| crystal | case | theory | remark | result |
|---|---|---|---|---|
| H-free amorphous silicon oxycarbide with 9 at.% C (Si42C10O64 model) | one H2O molecule, energetically preferred site in one glass model, centered 2.11 Å from the nearest atom of the unperturbed network, closest approach O–Si at 1.85 Å, guest at rest | r2SCAN+rVV10 | the glass is a bond-switching model; for the intact gas, which may also react with the glass | atoms-in-molecules (AIM) net molecular charge 0.01 e; greatest distance between bonded atoms of the molecule 0.978 angstrom; largest shift in position of a host atom 0.30 angstrom; energy cost of deforming the glass 1.07 eV |
| gaseous SnMe3(SiCl3) | name: trimethyl(trichlorosilyl)tin | ωB97M-V//ωB97X-D3(BJ) | - | weight of Cl-centered 3p orbitals in the vertical-ionization hole orbital 34 %; weight of Sn-centered 5p orbitals in the vertical-ionization hole orbital 23 %; weight of Si-centered 3p orbitals in the vertical-ionization hole orbital 14 %; weight of C-centered 2p orbitals in the vertical-ionization hole orbital 13 %; weight of Si-centered 3s orbitals in the vertical-ionization hole orbital 7 %; fraction of the vertically ionized orbital outside the occupied free-atom shells 5 % |